crystal  symmetry  theory  field gradient's asymmetry (Pd)  field gradient Vzz (Pt) [×10²¹ V/m²]  field gradient's asymmetry (Pt)
Pd-Pt-Ag compound PdPtAg4  Pmmm  r²SCAN  0.29  -4.70  0.04